Computed values

At the PBEsol level, CsYZnSe3 (Cmcm) (element: Cs) shows a PBEsol frequency of the softest mode among q = 0 optical phonons and cell-doubling phonons of 15 cm^-1.